First-principles data

[DFT-r2SCAN] Na2BeSnS4 [I-4]: total magnetic moment per atom = 0.0 μ_B/atom
[DFT-r2SCAN] Lu3RhAl5 [P-62m]: total magnetic moment per atom = 0.0 μ_B/atom
[DFT-PBE] FeRu2Si2 [#12]: total magnetic moment per atom = 0.4 μ_B/atom
[DFT-r2SCAN] SrZrF6 [#31]: total magnetic moment per atom = 0.0 μ_B/atom
[HSEsol] Cs3Ag2SnAs3 [#189]: total magnetic moment per atom = 0.0 μ_B/atom
[DFT-r2SCAN] CaZr2CN2 [#164]: total magnetic moment per atom = 0.0 μ_B/atom
[DFT-r2SCAN] CaPbFe2O5 [#38]: total magnetic moment per atom = 0.0 μ_B/atom
[DFT-r2SCAN] BaPbCu4O6 [#20]: total magnetic moment per atom = 0.0 μ_B/atom
[r2SCAN+rVV10] TeO3 [#63]: total magnetic moment per atom = 0.0 μ_B/atom
[r2SCAN+D4] TiNbO4 [#2]: total magnetic moment per atom = 0.0 μ_B/atom
[DFT-r2SCAN] KAg3F3 [C2/m]: total magnetic moment per atom = 0.0 μ_B/atom
[r2SCAN+rVV10] CsRb2As [#186]: total magnetic moment per atom = 0.0 μ_B/atom
[DFT-PBE] LiAgCrO4 [#82]: total magnetic moment per atom = 0.0 μ_B/atom
[DFT-r2SCAN] CsCl-type PbS: total magnetic moment per atom = 0.0 μ_B/atom
[r2SCAN+U] BaPbFe4O8 [#149]: total magnetic moment per atom = 0.0 μ_B/atom
[DFT-r2SCAN] GdFe2Co4Si2 [#123]: total magnetic moment per atom = 0.5 μ_B/atom